monoclinic HfO₂ (001) surface, d_slab = 5.2 Å | LDA (remark: doubtful: the cells may differ in a second way, such as a distortion that only some of them made, so their differences needn't come from the stated change) | ionization energy 7.48 eV
Li₄SrCTe (R3m, rhombohedral) | PBEsol (remark: doubtful: it includes the strain energy of another functional's geometry) | formation energy -0.19 eV/atom
WMoN2 (P3m1), (11-20) surface, 5.8 Å film | PBE | ionization energy 4.08 eV
HfPtS2Te2 (Pm) | PBE+D3(BJ) | formation energy -0.75 eV/atom
Bi₃SbTe₆ (Pm, monoclinic), free-standing 2D crystal, 1 ML | HSE06@PBE | electron affinity 4.07 eV
HgCd₂S₂Se (112̄0) surface (P3m1, trigonal), d_slab = 6.4 Å | WC | ionization energy 5.74 eV
SnSSe, Se(S)⁰ (site 2 of 3) in a sheet, 27-atom cell, chemical potentials of the pure elements | PET-OMat-S (machine-learned potential) | formation energy 0.05 eV
tungsten molybdenum silicide WMoSi₄, slab cut parallel to the (100) plane, ~8 Å slab cut parallel to {001} of the tetragonal parent structure, with Al occupying the outermost Si sites | PBE | density of states within about 0.2 eV of the Fermi level 0.770 states/eV per atom
NbMoSe4 (P-6m2), neutral Mo vacancy, 24-atom cell, from the pure elements | rev-vdW-DF2 | formation energy 5.00 eV
cadmium iron oxide CdFe₂O₄ (I4₁/amd, tetragonal), Al(Fe), 1 of 8 replaced | LDA (remark: doubtful: the moment doesn't fit the electron count, so bands are partly filled on this k-mesh) | net spin moment of the cell 4.858 μB | largest spin moment on one atom 3.657 μB
Mo₂SeTe₃ (Pmm2, orthorhombic) | GLLB-SC (remark: doubtful) | hole mass (harmonic mean over directions) 0.832 m_e
Fe-Co-Pt-Ni compound Fe₃CoPtNi (P3m1, trigonal), Co(Fe)⁰ (next to 3 Co, 6 Fe, 3 Ni and 2 Pt), 36-atom cell, chemical potentials of the pure elements | r²SCAN+rVV10 (remark: doubtful: it includes the strain energy of another functional's geometry) | formation energy -0.20 eV
palladium nickel germanide PdNiGe (P4/nmm, tetragonal), (001) slab, d_slab = 6.3 Å | MACE-MPA-0 (machine-learned potential) | surface energy 1.19 J/m2
iridium rhodium zinc germanide IrRhZnGe (F4̄3m, cubic) | PBE | density of states within about 0.2 eV of the Fermi level 0.454 states/eV per atom | mean Fermi velocity 3.717 10⁵ m/s | shear modulus (Hill average) 44.08 GPa | Young's modulus (Hill average) 123.2 GPa | elastic constant C11 237.4 GPa | elastic constant C12 180.8 GPa
GeSi₅N₈ (I4̄, tetragonal), Ge(Si)⁰ (site 1 of 2), 28-atom cell, chemical potentials of the pure elements | PBEsol+D3(BJ) (remark: doubtful: it includes the strain energy of another functional's geometry) | formation energy 2.49 eV
yttrium scandium indium nitride Y₂ScInN₄ (I4̄m2, tetragonal) | MACE-MPA-0 (machine-learned potential) | volume 13.5 Å³/atom
Al₈As₇Sb (C2, monoclinic) | PBEsol | bulk modulus 69 GPa
GaIn₃PSb₃ (Pmm2, orthorhombic), Hg(Ga), 1 of 4 replaced | PBEsol | lattice constant a 4.438 Å | lattice constant b 4.404 Å | lattice constant c 12.64 Å | mean distance from the doped site to its 4 nearest neighbours 2.755 Å | change in volume per atom 0.800 %
NbGa₂SbO₈ (Cm, monoclinic), Vac(Ga)⁰ (site 2 of 2), 36-atom supercell | r2SCAN | calculated widest gap near the Fermi level 1.628 eV | calculated gap between filled and empty levels 0.000 eV
FeGa3 (P42/mnm), (100) surface, 6.2 Å film | PBEsol (remark: doubtful) | mean distance to the nearest neighbour 2.369 Å | distance between the film's outermost nuclei 4.800 Å | shortest distance between two atoms 2.181 Å
anti-bixbyite Mg₃P₂, As(P) (site 2 of 2), 1 of 16 replaced | PET-OMat-S (machine-learned potential) | substitution energy 0.19 eV
Sn₂GeSi (001) surface (C2/m, monoclinic), slab thickness 15.0 Å, H-passivated | PBE+D3 | electron affinity 4.19 eV
vanadium cobalt nickel silicide V₂CoNiSi₂ (P4̄m2, tetragonal), Nb(V), 1 of 8 replaced | PBE | substitution energy -0.08 eV
MgCdAsCl (P3m1), (11-20) surface, 4.4 Å film | PBEsol | surface energy 0.25 J/m2
CoPtNi (I4mm), (110) surface, 5.6 Å film | PBEsol | surface energy 2.54 J/m2
Mg-Zn-Al compound Mg₁₄ZnAl (Amm2, orthorhombic) | PBE | density of states within about 0.4 eV of the Fermi level 0.406 states/eV per atom
K4ZnP2 (R-3m), (11-20) surface, 5.6 Å film | HSE06@PBE | calculated smallest direct gap 1.113 eV
Sn2GeSiO8 (Cmm2), neutral O vacancy (site 2 of 4), 24-atom cell, from the pure elements | PBE | formation energy 3.66 eV
GeHfO₄ (P6₃mc, hexagonal), Vac(O)⁰ (site 2 of 2), 36-atom cell, chemical potentials of the pure elements | MACE-MPA-0 (machine-learned potential) | formation energy 4.52 eV
FeAlF5 (Immm), (100) surface, 7.2 Å film | PBEsol | electron affinity 4.39 eV
LiFeP (P4/nmm), (100) surface, 5.5 Å film | LDA (remark: doubtful) | density of states within about 0.2 eV of the Fermi level 0.956 states/eV per atom
GeSi₃ (C2/m, monoclinic), Siᵢ⁰, 32-atom simulation cell, Ge-rich chemical potentials | PBEsol | formation energy 3.35 eV